Calculated properties

perovskite compound KNbO3, fully relaxed, R3m, pseudocubic setting, a ≤ b ≤ c by PBEsol (remark: not checked against measurements; one mode may be slightly unstable) => mean polar displacement of Nb along a 0.103 Å, mean polar displacement of Nb along b 0.103 Å, mean polar displacement of Nb along c 0.103 Å